{"formula": "monoclinic LuMoO₄I", "sg": "No. 12", "xc": "BEEF-vdW", "ΔH_f [eV atom⁻¹]": -2.38}
{"formula": "tetragonal ScZr₄NbSi₄", "sg": "No. 83", "xc": "PET-OMat-S (machine-learned potential)", "ΔH_f [eV atom⁻¹]": -0.85}
{"formula": "monoclinic Li₂LaRhO₄", "sg": "No. 10", "xc": "WC", "remark": "doubtful: it includes the strain energy of another functional's geometry", "ΔH_f [eV atom⁻¹]": -1.91}
{"formula": "monoclinic Ba₂InSn₃", "sg": "No. 8", "xc": "PET-OMat-S (machine-learned potential)", "ΔH_f [eV atom⁻¹]": -0.55}